formula, space group, case, functional, remark, specific surface energy [J m⁻²]
cubic TiNbVIr, #216, "(110) face, 13.1-Å-thick slab", MACE-MPA-0 (machine-learned potential), -, 2.27
trigonal La₆RhCo₂, #162, "(112̄0) face, 13.9-Å-thick slab", DFT-PBEsol, -, 0.94
SrY2Ni4Ga2, C2/m, "(010) surface, 8.1 Å film", vdW-DF2, doubtful: it includes the strain energy of another functional's geometry, 0.97
Hf4Zr3Ti, Pmn21, "(010) surface, 12.6 Å film", DFT-PBEsol, -, 2.04
monoclinic Ag₅SnSe₆, #12, "(010) face, 5.8-Å-thick slab", DFT-r2SCAN, -, 0.48
monoclinic Ga₃Al₂N₂P₃, #8, "(010) face, 5.3-Å-thick slab", PET-OMAD-S (machine-learned potential), -, 1.03
rhombohedral Ti₂GaN, #160, "(112̄0) face, 4.4-Å-thick slab", DFT-r2SCAN, -, 2.18
orthorhombic Sc₂CuSe, #63, "(010) face, 10.5-Å-thick slab", HISS, doubtful: it includes the strain energy of another functional's geometry, 0.34
tetragonal ordered LiBr₀.₅I₀.₅, #122, "(110) face, 8.6-Å-thick slab", SevenNet-l3i5 (machine-learned potential), -, 0.14
cubic thorium disulfide, #225, "(311) face, 11.9-Å-thick slab", PBEsol+SOC, -, 1.05
FePt2Ni6, C2/m, "(001) surface, 14.4 Å film", DFT-r2SCAN, -, 2.31
CoAgCu, C2/m, "(100) surface, 11.9 Å film", DFT-HSE06, doubtful: it includes the strain energy of another functional's geometry, 0.97
orthorhombic KNaPdS₂, #36, "(010) face, 11.0-Å-thick slab", PET-OMat-S (machine-learned potential), -, 0.47
orthorhombic Ti₂MoGe₂Si₄, #21, "(001) face, 13.1-Å-thick slab", HSEsol, doubtful: it includes the strain energy of another functional's geometry, 2.45
trigonal MgHgZn₂Te₄, #156, "(112̄0) face, 11.0-Å-thick slab", DFT (LDA), doubtful: it includes the strain energy of another functional's geometry, 0.30
tetragonal Zr₂Ge, #140, "(101) face, 6.2-Å-thick slab", DFT-r2SCAN, -, 1.95